Computed values

1. Al for Ge in the film (site 6, with 7 Ti and 2 Si as neighbours) at a contact of amorphous Ti0.62(Si,Ge)0.38 on Si0.5Ge0.5, sample 4: r2SCAN V_doped − V_undoped 0.812 Å3, energy change remaining after removal of the dopant 0.00068 eV, unrecovered volume change after removing the dopant (magnitude) 0.0095 Å3
2. As-on-Si defect in atomic layer 5 (site 1, next to 4 Si atoms) of the Si/amorphous Ti0.50Si0.50 junction, sample 14: r2SCAN V_doped − V_undoped 1.93 Å3, energy change remaining after removal of the dopant 0.00053 eV, unrecovered volume change after removing the dopant (magnitude) 0.12 Å3
3. B for Si in the film (site 12, with 8 Ti and 1 Si as neighbours) at a contact of amorphous Ti0.50Si0.50 on Si, sample 18: r2SCAN V_doped − V_undoped -7.24 Å3, energy change remaining after removal of the dopant 9e-05 eV, unrecovered volume change after removing the dopant (magnitude) 0.17 Å3
4. P for Si in the film (site 13, with 6 Ti and 1 Si as neighbours) at a contact of amorphous Ti0.50Si0.50 on Si, sample 8: r2SCAN V_doped − V_undoped -0.567 Å3, energy change remaining after removal of the dopant 0.00025 eV, unrecovered volume change after removing the dopant (magnitude) 0.034 Å3